Simulation summary

With DFT (r2SCAN), we obtain for LaNi3Cu2 [Cmmm] an interband contribution to ε2 at 0.5 eV of 51, an interband contribution to ε2 at 0.75 eV of 53, an interband contribution to ε2 at 1 eV of 45, an interband contribution to ε2 at 1.25 eV of 39, an interband contribution to ε2 at 1.5 eV of 35 and an interband contribution to ε2 at 2 eV of 23.
With DFT (r2SCAN), we obtain for SrAu4Zn2 [I4/mmm] an interband contribution to ε2 at 0.5 eV of 37, an interband contribution to ε2 at 0.75 eV of 29, an interband contribution to ε2 at 1 eV of 33, an interband contribution to ε2 at 1.25 eV of 29, an interband contribution to ε2 at 1.5 eV of 29 and an interband contribution to ε2 at 2 eV of 25.
Calculations on CuSnP2 [I-42d] with DFT (r2SCAN) yield an interband contribution to ε2 at 0.5 eV of 14, an interband contribution to ε2 at 0.75 eV of 23, an interband contribution to ε2 at 1 eV of 13, an interband contribution to ε2 at 1.25 eV of 8.2, an interband contribution to ε2 at 1.5 eV of 4.9 and an interband contribution to ε2 at 2 eV of 2.5.
With DFT (r2SCAN), we obtain for Sr5SnGe2 [I4/mcm] an interband contribution to ε2 at 3 eV of 11 and an interband contribution to ε2 at 5 eV of 5.1.
Calculations on MgZr2Nb [C2/m] with DFT (r2SCAN) yield an interband contribution to ε2 at 3 eV of 13 and an interband contribution to ε2 at 5 eV of 9.8.
With DFT (r2SCAN), we obtain for CeCo4B4-type LuRh4B4 an interband contribution to ε2 at 3 eV of 17 and an interband contribution to ε2 at 5 eV of 8.3.
Calculations on Rh5Zn4Al [P4/mmm] with DFT (r2SCAN) yield an interband contribution to ε2 at 0.5 eV of 38, an interband contribution to ε2 at 0.75 eV of 18, an interband contribution to ε2 at 1 eV of 14, an interband contribution to ε2 at 1.25 eV of 12, an interband contribution to ε2 at 1.5 eV of 11 and an interband contribution to ε2 at 2 eV of 13.
With DFT (r2SCAN), we obtain for ScHf2Ti3 [P-62m] an interband contribution to ε2 at 0.5 eV of 50, an interband contribution to ε2 at 0.75 eV of 51, an interband contribution to ε2 at 1 eV of 35, an interband contribution to ε2 at 1.25 eV of 28, an interband contribution to ε2 at 1.5 eV of 26 and an interband contribution to ε2 at 2 eV of 31.
Calculations on VCrNiPt [Pmmm] with DFT (r2SCAN) yield an interband contribution to ε2 at 3 eV of 24 and an interband contribution to ε2 at 5 eV of 6.9.
With DFT (r2SCAN), we obtain for ScPdZn3 [Pm-3m] an interband contribution to ε2 at 0.5 eV of 133, an interband contribution to ε2 at 0.75 eV of 70, an interband contribution to ε2 at 1 eV of 47, an interband contribution to ε2 at 1.25 eV of 36, an interband contribution to ε2 at 1.5 eV of 19 and an interband contribution to ε2 at 2 eV of 9.6.
With DFT (r2SCAN), we obtain for Fe2Pt [P6_3/mmc] an interband contribution to ε2 at 3 eV of 20 and an interband contribution to ε2 at 5 eV of 6.5.
Calculations on Ti2PdIn [P4/mmm] with DFT (r2SCAN) yield an interband contribution to ε2 at 0.5 eV of 45, an interband contribution to ε2 at 0.75 eV of 32, an interband contribution to ε2 at 1 eV of 37, an interband contribution to ε2 at 1.25 eV of 29, an interband contribution to ε2 at 1.5 eV of 22 and an interband contribution to ε2 at 2 eV of 20.
With DFT (r2SCAN), we obtain for Sc6P2S [P21/c] an interband contribution to ε2 at 0.5 eV of 42, an interband contribution to ε2 at 0.75 eV of 28, an interband contribution to ε2 at 1 eV of 23, an interband contribution to ε2 at 1.25 eV of 17, an interband contribution to ε2 at 1.5 eV of 15 and an interband contribution to ε2 at 2 eV of 10.
Calculations on Y3RhPd2 [P4/mmm] with DFT (r2SCAN) yield an interband contribution to ε2 at 0.5 eV of 45, an interband contribution to ε2 at 0.75 eV of 16, an interband contribution to ε2 at 1 eV of 17, an interband contribution to ε2 at 1.25 eV of 15, an interband contribution to ε2 at 1.5 eV of 13 and an interband contribution to ε2 at 2 eV of 8.6.
Calculations on Hf4C2N [C2/m] with DFT (r2SCAN) yield an interband contribution to ε2 at 3 eV of 9.4 and an interband contribution to ε2 at 5 eV of 9.0.
With DFT (r2SCAN), we obtain for AgAu14Bi [P4/mmm] an interband contribution to ε2 at 3 eV of 9.8 and an interband contribution to ε2 at 5 eV of 4.8.
With DFT (r2SCAN), we obtain for Sr2AgAu3In4 [P-4m2] an interband contribution to ε2 at 3 eV of 5.6 and an interband contribution to ε2 at 5 eV of 5.0.
Calculations on Sr2Au3P [Fmmm] with DFT (r2SCAN) yield an interband contribution to ε2 at 3 eV of 6.5 and an interband contribution to ε2 at 5 eV of 5.1.
Calculations on LaYSn [I4/mmm] with DFT (r2SCAN) yield an interband contribution to ε2 at 0.5 eV of 22, an interband contribution to ε2 at 0.75 eV of 18, an interband contribution to ε2 at 1 eV of 16, an interband contribution to ε2 at 1.25 eV of 19, an interband contribution to ε2 at 1.5 eV of 21 and an interband contribution to ε2 at 2 eV of 16.
Calculations on ZrIrB4 [Pbam] with DFT (r2SCAN) yield an interband contribution to ε2 at 0.5 eV of 74, an interband contribution to ε2 at 0.75 eV of 55, an interband contribution to ε2 at 1 eV of 37, an interband contribution to ε2 at 1.25 eV of 32, an interband contribution to ε2 at 1.5 eV of 24 and an interband contribution to ε2 at 2 eV of 16.
Calculations on BaPdBi2 [Cmmm] with r2SCAN+rVV10 yield an interband contribution to ε2 at 3 eV of 9.1 and an interband contribution to ε2 at 5 eV of 8.9.
With DFT (r2SCAN), we obtain for LaGaSn [Cc] an interband contribution to ε2 at 3 eV of 19 and an interband contribution to ε2 at 5 eV of 9.2.
With DFT (r2SCAN), we obtain for Sr4CaTa3O12 [Im-3m] an interband contribution to ε2 at 3 eV of 0.01 and an interband contribution to ε2 at 5 eV of 1.7.
With DFT (r2SCAN), we obtain for SrZn3Al4 [P4/mmm] an interband contribution to ε2 at 0.5 eV of 39, an interband contribution to ε2 at 0.75 eV of 32, an interband contribution to ε2 at 1 eV of 36, an interband contribution to ε2 at 1.25 eV of 22, an interband contribution to ε2 at 1.5 eV of 16 and an interband contribution to ε2 at 2 eV of 29.